DFT results

Crystal	Space group	Case	Functional	Result
InAlP2	P-4m2	As on Al's site	r2SCAN	Bader charge of the As atom (defect charge +2) 0.31 e; Bader charge of the As atom (defect charge +1) 0.37 e; Bader charge of the As atom (defect charge 0) 0.42 e; Bader charge of the As atom (defect charge -1) 0.28 e
rhombohedral perovskite LaAlO₃	-	interstitial As	r2SCAN	Bader charge of the As atom (defect charge +3) 1.75 e; Bader charge of the As atom (defect charge +1) 0.77 e; Bader charge of the As atom (defect charge -1) -0.57 e